{"formula": "La₆Co₂Mn", "sg": "P-31m, No. 162", "xc": "SOGGA", "remark": "doubtful", "near-Fermi-level density of states (DOS, window half-width ≈ 0.2 eV) [states/eV per atom]": 0.983}
{"formula": "Nb₃SnC", "sg": "Cmcm, No. 63", "xc": "PBEsol", "near-Fermi-level density of states (DOS, window half-width ≈ 0.2 eV) [states/eV per atom]": 0.640}
{"formula": "Ru₄Cu", "sg": "Immm, No. 71", "case": "biaxial ε_∥ = +2.4%, (001) plane", "xc": "AM05", "near-Fermi-level density of states (DOS, window half-width ≈ 0.2 eV) [states/eV per atom]": 1.136}
{"formula": "ScTiPbN", "sg": "P-3m1, No. 164", "case": "ordering with P-3m1 symmetry, 17% of pairs unlike", "xc": "HSE06", "remark": "doubtful: it includes the strain energy of another functional's geometry", "energy relative to the P-3m1 ordering with 0% unlike pairs [meV/atom]": 10.35}